Simulation summary

low quartz (SiO$_{2}$), $\mathrm{H_{i}}$-$\mathrm{B_{Si}}$ complex, q = 0 by DFT (r2SCAN) (remark: such values missed their lab check) -> initial-state chemical shift of the oxygen 1s binding energy for one atom 1.3 Å from the centre of the defect, referenced to the perfect lattice 0.04 eV, initial-state chemical shift of the oxygen 1s binding energy for one atom 1.5 Å from the centre of the defect, referenced to the perfect lattice -0.03 eV, initial-state chemical shift of the oxygen 1s binding energy for one atom 2.0 Å from the centre of the defect, referenced to the perfect lattice -0.13 eV, initial-state chemical shift of the oxygen 1s binding energy for one atom 2.2 Å from the centre of the defect, referenced to the perfect lattice -0.16 eV, initial-state chemical shift of the silicon 2p binding energy for one atom 2.7 Å from the centre of the defect, referenced to the perfect lattice -0.11 eV, initial-state chemical shift of the silicon 2p binding energy for one atom 2.8 Å from the centre of the defect, referenced to the perfect lattice 0.01 eV
zinc-blende SiC, $\mathrm{Ni_{Si}}$ center by DD-RSH-CAM (remark: this method missed its lab check on levels) -> ZPL of the conduction-band-to-defect transition (initial charge state 0) 1.56 eV, Franck–Condon shift for electron capture at charge 0 0.28 eV, ⟨ħω⟩ (e⁻ capture, initial q = 0) 75 meV, lower limit of the Huang-Rhys parameter for electron capture at q = 0 3.7, classical barrier for nonradiative electron capture in the 0 charge state 1.48 eV, free-to-bound emission peak (radiative electron capture, initial q = 0) 1.28 eV
gas-phase reaction W(NEtMe)6 → WH(NEtMe)5 + MeN=CHMe by transition-state theory on r2SCAN-D4//PBE0-D3(BJ) (remark: not checked against measurements) -> log10(k∞/s⁻¹) at 200 °C -12.4, log10(k∞/s⁻¹) at 300 °C -7.9, log10(k∞/s⁻¹) at 400 °C -4.8
gas-phase dissociative electron attachment e⁻ + GaMe2(NCO) → GaMe2⁻ + NCO by B2GP-PLYP-D3(BJ)//ωB97X-D3(BJ) (remark: not checked against measurements) -> thermochemical reaction threshold ΔE(0 K) 3.90 eV
H-covered Si(110) with one adatom bound to each topmost Si, etch step (*Si)(*SiH)2SiH + F2(g) → (*SiH)2SiHF + *SiF (F2 breaking the Si-Si back bond), lateral cell size: 1.25 nm² by r2SCAN+rVV10 -> length of the new Si-F bond in the product (shorter of two) 1.61 Å, length of the new Si-F bond in the product (longer of two) 1.63 Å
rock-salt phase of MgO, (001) film at 0% biaxial strain, space group Fm-3m, pseudocubic axes a ≤ b by DFT (LDA) (remark: not checked against measurements) -> cell parameter a 4.162 Å, b-axis lattice constant 4.162 Å, lattice parameter c 4.162 Å, V$_{f}$.u. 18.02 Å³
interstitial Ru in amorphous HfO$_{2}$, charge q = +3, E$_{F}$ − E$_{VBM}$ = E$_{g}$/2, mean of the per-cell minimum-energy sites by r2SCAN+rVV10 on r2SCAN geometries (remark: not checked against measurements; a learned potential made the glass) -> solution energy referenced to bulk Ru 3.14 eV, E$_{sol}$ (ref. free Ru atom) -3.53 eV
isolated Ru adatom on Cu(111) with 25% Sb in the top layer by r2SCAN+rVV10 (remark: the added element's arrangement is assumed) -> minimum adatom–Cu distance at the TS of the lowest-barrier hop 2.32 Å, adatom height at the transition state of the easiest hop, relative to the clean surface's outermost atom 1.14 Å, Bader partial charge at the lowest-barrier hop's transition state 0.00 e, absolute Hirshfeld spin moment of the adatom at the saddle point of the easiest hop 1.94 Bohr magnetons
AlN(10-10), with one F on each top Al and one H on each top N, after replacing 6.5 N per nm² by 3 F each, in-plane supercell area: 0.93 nm2 by r2SCAN+rVV10 (remark: a rebuilt layer, which a real surface needn't reach; from a provisional projection) -> mean ICOHP per F-Al bond, added F with 2 Al neighbors -4.97 eV, mean ICOBI per F–Al bond, added F with 2 Al neighbors 0.37
CH$_{3}$N* → CH$_{3}$* + N* on Al/Rh-terminated RhAl(110) by r2SCAN+rVV10//rev-vdW-DF2 (remark: the same calculation in rev-vdW-DF2 missed its lab check) -> forward activation barrier from the adsorbed reactant 1.99 eV
CrB-type TaB by r2SCAN + Boltzmann transport (remark: this method missed its lab check) -> a-axis phonon-limited resistivity at 373 K 15.7 μΩ cm, electron-phonon resistivity at 373 K along [010] 10.9 μΩ cm, electrical resistivity due to phonon scattering at 373 K, current along c 10.5 μΩ cm, directionally averaged electron-phonon resistivity at 373 K 12.0 μΩ cm
Mg adatom on free-standing 1H-WSe$_{2}$ monolayer with a WSe_3 vacancy cut from the upper face, one W removed with three of its Se neighbours, relaxed adsorption geometry, approach from above by r2SCAN+rVV10 (remark: this method missed its lab check) -> height above the mid-plane of the sheet 0.48 Å